Computed values

formula	space group	case	functional	remark	result
FeB₂O₄	No. 15	Cu_Fe, 1 in every 4 substituted	r2SCAN meta-GGA	not the ground state	lattice constant a 9.497 Å; lattice constant b 5.578 Å; lattice constant c 4.412 Å; mean distance from the doped site to its 6 nearest neighbours 2.163 Å; change in volume per atom 0.139 %
RhCu₄Zn₅ (101) surface	No. 123	slab thickness = 11.6 Å	HSEsol	-	calculated band gap 0.00 eV
CaYCu₂Ge₂	No. 164	Cu_Ge (q = 0), supercell of 24 atoms	r2SCAN meta-GGA	-	mean outward shift of the defect site's first shell of neighbours 0.034 Å; largest shift of a host atom 0.060 Å
RbCl2F	Cm	(010) surface, 6.9 Å film	DFT-LDA	-	electron affinity 3.86 eV
Zr₂FePtSb₂	No. 122	Fe_Pt (q = 0), supercell of 24 atoms	TASK	-	calculated gap between filled and empty levels 0.000 eV
H₄Hg₂N₂BrCl	No. 25	-	HSE06+D3	-	volume 15.9 Å³ per atom
PoSbI	No. 12	Te_I, 1 in every 12 substituted	r2SCAN+D3(BJ)	-	lattice constant a 13.93 Å; lattice constant b 4.343 Å; lattice constant c 9.412 Å; mean distance from the doped site to its 2 nearest neighbours 2.908 Å; change in volume per atom -0.632 %
Pu₂TaRh₉ (0001) surface	No. 164	slab thickness = 6.8 Å	mBEEF	-	density of states within about 0.2 eV of the Fermi level 3.014 states/eV per atom
CuAu-type NiPt	-	Ag_Ni, 25% Ag substitution	DFT-LDA	-	density of states within about 0.4 eV of the Fermi level 1.499 states/eV per atom; spin polarisation near the Fermi level -26.86 %; net spin moment of the cell 2.857 μB; largest spin moment on one atom 0.679 μB
Ag₂SnSe₃	No. 8	-	r2SCAN meta-GGA	-	lattice constant a 7.447 Å; lattice constant b 12.80 Å; lattice constant c 7.030 Å
VMo8	I4/mmm	-	LDA (VWN)	-	density of states within about 0.2 eV of the Fermi level 0.568 states/eV per atom
LaBiO₂Br₂	No. 99	-	r2SCAN meta-GGA	-	calculated band gap 2.53 eV
W2Mo5	I4/mmm	-	HSE06 hybrid DFT	-	density of states within about 0.4 eV of the Fermi level 0.430 states/eV per atom
NiAl₅	-	thin (110)-oriented layer, ca. 8 Å thick, outermost aluminum exchanged for titanium	MS-B86bl	-	net magnetic moment 0.26 μB per atom
Hf₆Zr₂Mn	No. 189	V_Hf (q = 0) (14-fold site), 27 atoms per supercell, pure elements as reference	HSE06 hybrid DFT	doubtful: it includes the strain energy of another functional's geometry	formation energy 3.09 eV
Ge₅Te₆ (110) surface	No. 12	slab thickness = 5.8 Å	HSE06 hybrid DFT	doubtful: the cells may differ in a second way, such as a distortion that only some of them made, so their differences needn't come from the stated change	calculated band gap 0.00 eV
NiRhF₆ (10-10) surface	No. 148	slab thickness = 5.7 Å	DFT-LDA	-	work function 8.09 eV
Sc₆MoAs₂ (10-10) surface	No. 189	slab thickness = 12.6 Å	r2SCAN+SOC	-	work function 2.80 eV
AgZn₄	No. 12	-	r2SCAN meta-GGA	-	density of states within about 0.2 eV of the Fermi level 0.262 states/eV per atom
Hf2TaSe4Te2	C2/m	sheet, 1 layer	r2SCAN+D3(BJ)	-	density of states within about 0.2 eV of the Fermi level 0.358 states/eV per atom
Sr₂VN₃ (001) surface	No. 15	slab thickness = 12.2 Å	HSE06 hybrid DFT	-	calculated band gap 2.76 eV
MgScAlO₄	No. 74	Fᵢ (q = 0), supercell of 28 atoms	TM	-	calculated gap between filled and empty levels 1.575 eV
Hf₃PdNiCuAl₃	No. 174	-	PET-OMat-S (machine-learned potential)	-	shear modulus (Hill average) 55.81 GPa; Young's modulus (Hill average) 146.2 GPa; elastic constant C11 194.1 GPa; elastic constant C12 79.94 GPa; elastic constant C13 111.7 GPa; elastic constant C33 160.8 GPa
GeSiO4	P-421m	neutral O vacancy (next to 2 Ge and 1 Si), 24-atom cell, from the pure elements	r2SCAN meta-GGA	-	formation energy 5.18 eV